| Crystal | Space group | System | Theory | Remark | Conduction-band effective mass [mₑ] |
|---|---|---|---|---|---|
| Sr2ScGaO5 | Ima2 | - | HSE06 with spin-orbit coupling where it matters, over all directions | - | 0.47 |
| TlTaWO6 | #46 | - | r2SCAN+rVV10, without spin-orbit coupling, over all directions | - | 2.18 |
| CdGaSbSe | #160 | - | r2SCAN+rVV10, without spin-orbit coupling, over all directions | - | 0.07 |
| CaBi2S4 | #166 | - | r2SCAN, without spin-orbit coupling, over all directions | - | 0.34 |
| TlNdS2 | #166 | carriers: electrons | HSE06 with spin-orbit coupling where it matters, over all directions | without spin-orbit coupling | 0.83 |
| Cd3SiO5 | P4/nmm | - | r2SCAN+rVV10 | - | 0.29 |
| KYSiS4 | #4 | - | r2SCAN, without spin-orbit coupling, over all directions | - | 1.51 |
| SrAlSiN3 | P21 | - | HSE06 with spin-orbit coupling where it matters, over all directions | - | 0.78 |
| orthorhombic CaTiO3 | - | - | r2SCAN+rVV10, without spin-orbit coupling, over all directions | - | 0.92 |
| hexagonal YGaO3 | #185 | - | HSE06 with spin-orbit coupling where it matters, over all directions | - | 0.41 |
| NaBiO2 | C2/c | - | r2SCAN, without spin-orbit coupling, over all directions | - | 0.41 |
| ZnBeO2 | #33 | - | HSE06 with spin-orbit coupling where it matters, over all directions | - | 0.41 |